Simulation summary

Within HSE06+D3(BJ), a Se vacancy near the interface of amorphous HfO2 on monolayer WSe2 (1.6 Å into the monolayer WSe2 from interface 2, at a site bonded to 3 W) (remark: one site in one model; this method missed its lab check; includes rebonding) is found to have a vertical level above valence band of monolayer WSe2 (charge -1 to -2) of 2.01 eV, an ionic relaxation energy in charge state -2 after a vertical transition from charge state -1 of 0.28 eV, a vertical level above valence band of monolayer WSe2 (charge -2 to -1) of 1.48 eV, an ionic relaxation energy in charge state -1 after a vertical transition from charge state -2 of 0.25 eV and a 1D configuration coordinate offset ΔQ, charge states -1/-2 of 7.5 amu^½ Å.